compound	symmetry	case	method	E<sub>form</sub> [eV atom⁻¹]
LaTc<sub>2</sub>Ge<sub>2</sub>	C2/m	-	DFT-r2SCAN	-0.6
chalcopyrite MgGeP<sub>2</sub>	-	-	DFT-r2SCAN	-0.4
Y2Ge	Cmcm	-	DFT-r2SCAN	-0.8
V<sub>3</sub>GaC<sub>2</sub>	P6<sub>3</sub>/mmc	-	DFT-r2SCAN	-0.6
hexagonal ZrO	-	-	DFT-r2SCAN	-2.9
ordered AgIn<sub>0.5</sub>Ga<sub>0.5</sub>S<sub>2</sub>	I-4	-	DFT-r2SCAN	-0.6
hexagonal perovskite Ba<sub>5</sub>Nb<sub>4</sub>O<sub>15</sub>	-	-	DFT-r2SCAN	-3.2
In<sub>2</sub>AlP<sub>3</sub>	Imm2	-	r²SCAN+rVV10	-0.5
La<sub>3</sub>BiO<sub>6</sub>	Ia-3	-	DFT-r2SCAN	-3.1
Ba<sub>2</sub>MgAsP	Cmc2<sub>1</sub>	-	DFT-r2SCAN	-1.2
Pd<sub>2</sub>B	Pnnm	-	DFT-r2SCAN	-0.3
V<sub>3</sub>Mo<sub>3</sub>Ge<sub>2</sub>	R32	-	r²SCAN+rVV10	-0.4
La<sub>2</sub>Rh	R-3m	-	DFT-r2SCAN	-0.6
Sc5GeTe4	I4/m	-	r²SCAN+rVV10	-1.3
Lu<sub>5</sub>Ga<sub>3</sub>	P6<sub>3</sub>/mcm	spin polarization neglected	DFT-r2SCAN	-0.2
Hf<sub>3</sub>NiSi<sub>3</sub>	C2/m	-	DFT-r2SCAN	-0.9
cubic perovskite BaPaO<sub>3</sub>	-	-	DFT-r2SCAN	-3.4
Sr<sub>3</sub>In<sub>2</sub>Ge	Cmcm	-	DFT-r2SCAN	-0.6
AgBC<sub>4</sub>N<sub>4</sub>	P-43m	-	DFT-r2SCAN	0.3
TiW7	P4/mmm	-	DFT-r2SCAN	-0.1
Co<sub>3</sub>InSn<sub>2</sub>	P-6m2	-	DFT-r2SCAN	0.1
Nb3Mo5	P4/mmm	-	DFT-r2SCAN	-0.1
MgZn4Se5	I-4	-	DFT-r2SCAN	-1.0
SrS3	Aea2	-	DFT-r2SCAN	-1.2